Ru(cyclo[C(CHCH3)CHCHCHCH])(dmpd) adsorbed on Ru(10-11), dmpd: 2,4-dimethylpentadienyl by rev-vdW-DF2 (remark: close to its periodic image, so may depend on the cell's size; some starts fell apart, so it may be short-lived) → shortest bond from adsorbate Ru to surface Ru 2.49 Å, shortest bond from adsorbate C to surface Ru 2.17 Å, longest Ru-C bond length within the adsorbate 2.16 Å, longest C-C bond length within the adsorbate 1.54 Å